r²SCAN predicts that a (100)-oriented film of MgRb2HF3 (t_film ≈ 10 Å, surface ∥ parent {100}_tet, Cs replacing the outermost Rb) has an electron affinity χ of 0.38 eV.
r²SCAN gives Pt3TeS2Se3 [Cm] (remark: doubtful: it includes the strain energy of another functional's geometry) a ΔEf of -0.43 eV per atom.
MACE-MPA-0 (machine-learned potential) predicts that the (100) surface of La3Ir [Pnma] (7.3 Å film) has an E_surf of 0.76 J/m².
HSE06 predicts that Mn_B in Mg3BN3 [P6_3/mmc] (1 of 6 replaced) has a cell parameter a of 3.536 Å, a length of lattice vector c of 16.28 Å, a mean distance between the dopant and its 2 nearest neighbours of 1.790 Å and an atomic volume change ΔΩ/Ω0 of 1.348 %.
r²SCAN gives a neutral Mg-on-Ag antisite in Mg8YAg4 [C2/m] (26-atom cell) an electronic density of states near the Fermi level (within about 0.4 eV) of 0.466 states/eV per atom.
r²SCAN gives ordered MnPt5As0.5P0.5 [I4/mmm] an atomic volume of 15.5 Å3/atom.
r²SCAN gives intermetallic Co3Cu4Ni [Pm] (remark: doubtful: it includes the strain energy of another functional's geometry) a ΔE_mix vs. P2/m Co3Ni5 and P2/m Co3Cu5 of 16.10 meV atom⁻¹.
GGA-PBEsol gives the (10-10) CoSb2O6 surface [P-31m] (t_film = 9.0 Å) (remark: not the ground state) an electron work function of 5.94 eV.